crystal; system; theory; remark; ¹⁷O quadrupolar coupling constant C_Q [MHz]
amorphous oxide of In and Ga in the atomic ratio 2:1; O atom (bonded to 2 In and 2 Ga at 1.80 to 2.30 Å), quenched sample no. 1, free of defects; r2SCAN with semicore states; "such values missed their lab check; a learned potential made the glass; the sign means little, as η is near 1"; 2.14